Simulation summary

## Y2O2(SO4) (#121)
r2SCAN meta-GGA results
bandgap (r2SCAN, SOC not included): 5.93 eV

## LaPdCuP2 (#119)
r2SCAN meta-GGA results
electronic density of states at the Fermi level N(EF): 0.33 per eV per atom